* rhombohedral GeSb₃ (R3̄m): HISS volume 28.6 Å³ per atom